Computed values

1. α-cristobalite SiO2(101) with 4.9 single silanols per nm², band of the Si-O stretch of OH bonded to Hf and Si (one mode per cell) at the reacting site before the step O-HfBr3* + NH3 → O-HfBr2(NH2)* + HBr (earlier: HfBr4 binds at O-H and loses Br as HBr), 1.6 nm² cell: PBEsol (remark: not checked against measurements; less sure, as it couples to atoms that were held; rough, from few k-points) infrared intensity (per cell, summed over both in-plane directions) 290 km/mol